DFT results

1. Sc$_{2}$MnRh$_{5}$B$_{2}$(110) surface [P4/mbm], terminated by a half-occupied layer of Mn over ScRh$_{2}$: r²SCAN tensile surface stress averaged over directions 2.2 N/m